Calculated properties

r²SCAN run on LiHo3Se4 (I4/mmm, #139) (remark: 100% if the elements aren't told apart) finished: Wulff area fraction of the main facet family = 67 %
r²SCAN run on Ni7Pd2 (Immm, #71) (remark: 75% if the elements aren't told apart) finished: Wulff area fraction of the main facet family = 45 %
r2SCAN+rVV10 run on CsHf4ON5 (R-3m) finished: Wulff area fraction of the main facet family = 65 %, degree of flatness of the equilibrium particle shape = 4.34, elongation ratio of the Wulff shape = 1, ECS sphericity = 0.64, energy of formation of a 5 nm nanocrystal = -1.879 eV/atom
r2SCAN+rVV10 run on RbNa2Al4Ti6N13 (P3m1, #156) finished: Wulff area fraction of the main facet family = 61 %, energy of formation of a 5 nm nanocrystal = -1.402 eV/atom, ECS sphericity = 0.71
r2SCAN+U run on CsCu3Co4Ge2O12 (Amm2, #38) finished: Wulff area fraction of the main facet family = 62 %, area-weighted mean surface energy from the Wulff construction = 0.67 J/m²
r²SCAN run on KZr4O2N3 (R-3m, #166) finished: Wulff area fraction of the main facet family = 55 %, elongation ratio of the Wulff shape = 1, ECS sphericity = 0.71, energy of formation of a 5 nm nanocrystal = -2.143 eV/atom
r2SCAN+rVV10 run on Bi7InS12 (Pm, #6) finished: Wulff area fraction of the main facet family = 38 %, elongation ratio of the Wulff shape = 1.08
r²SCAN run on La2O3 (P63mc) finished: Wulff area fraction of the main facet family = 56 %, elongation ratio of the Wulff shape = 1, energy of formation of a 5 nm nanocrystal = -3.511 eV/atom
r2SCAN+rVV10 run on CsY14Zr7Ni14Si14Cl14 (P-3) finished: Wulff area fraction of the main facet family = 88 %, degree of flatness of the equilibrium particle shape = 13.29, elongation ratio of the Wulff shape = 1
r2SCAN+rVV10 run on CuNbMo2Se6 (Pm, #6) finished: Wulff area fraction of the main facet family = 66 %
r²SCAN run on Rb2NaLiCa4I12 (C2/m) (remark: with most of the surface rearranged) finished: Wulff area fraction of the main facet family = 80 %, elongation ratio of the Wulff shape = 1.04
r2SCAN+rVV10 run on W5NiSi10P20 (Cmc21) finished: Wulff area fraction of the main facet family = 70 %, elongation ratio of the Wulff shape = 1.03
r2SCAN+rVV10 run on CsLi14TaSb4S20 (P21, #4) finished: Wulff area fraction of the main facet family = 58 %, elongation ratio of the Wulff shape = 1.11
r²SCAN run on TlSr2La4Hf10Se6S20 (C2/m, #12) finished: Wulff area fraction of the main facet family = 84 %, elongation ratio of the Wulff shape = 1.21
r2SCAN+rVV10 run on TlGd4Al3Ta2O16 (Cc, #9) finished: Wulff area fraction of the main facet family = 67 %
r2SCAN+rVV10 run on In3Se4 (R-3m, #166) finished: Wulff area fraction of the main facet family = 61 %, elongation ratio of the Wulff shape = 1